DFT results

At the B2GP-PLYP-D3(BJ)//ωB97X-D3(BJ) level, the gas-phase ion-pair dissociation e⁻ + F3NO → NF3⁺ + O⁻ + e⁻ (remark: not checked against measurements) shows a reaction threshold energy from thermochemistry at 0 K of 13.98 eV.

At the transition-state theory on r2SCAN+rVV10 level, the reaction Cl* + H* → HCl(g) (recombinative desorption) at the two atoms of one dimer (Ge-Cl and Ge-H) on otherwise H-covered Si0.75Ge0.25(001)-2×1, strained to the lattice of Si (−1.0%) (2.36 nm² cell) (remark: this method missed its lab check on barriers; one random arrangement of the alloy; the products lie above the transition state) shows a log₁₀ of the first-order rate constant for barrier crossing at 400 °C, in s⁻¹ of -0.4, a log₁₀ of the first-order rate constant for barrier crossing at 600 °C, in s⁻¹ of 2.7, a log₁₀ of the first-order rate constant for barrier crossing at 800 °C, in s⁻¹ of 4.7 and a log₁₀ of the first-order rate constant for barrier crossing at 1000 °C, in s⁻¹ of 6.1.